Calculated properties

When the reaction C3H7O* → C3H6 + O* + H* at a full inhibitor layer of isopropanol (bound by iPrOH → C3H7O* + ½ H2; 3.8 per nm²) on bare Ru(0001) (1.57 nm² cell) is calculated with optB88-vdW//r2SCAN+rVV10 (remark: r2SCAN+rVV10 missed its lab check on layers' densities and losses; other bonds change too; the products may lie far above their lowest places), the reaction energy to the adsorbed products is 0.05 eV. When CHCC* dissociation into CHC* and C* on Mo(111) is calculated with optB88-vdW//rev-vdW-DF2 (remark: not checked against measurements), the reaction energy with each species adsorbed separately is -0.15 eV.